According to PBEsol on HSE06 geometries, B on Si's site next to vanadium (V, which isn't a vacancy) on Si's site in 4H-SiC (P63mc) (4H polytype, charge -1, spin 1/2, on the hexagonal site of Si and the quasi-cubic site of Si, about C1 symmetry, nucleus: Si with 4 C at 1.85 to 1.89 Å, 3.11 Å from the atom with the most spin) has a local spin population from Voronoi analysis of 0.014 electrons.
According to DD-PBE0 on HSE06 geometries, a defect pair of a Ca-on-Hf substitution and Li in an interstitial position in monoclinic HfO<sub>2</sub> (No. 14) (charge 0, spin 1/2, about C1 symmetry, nucleus: Hf with 7 O at 2.04 to 2.24 Å, 3.43 Å from the atom with the most spin) (remark: this charge is never the stable one) has a local spin population from Voronoi analysis of -0.003 electrons.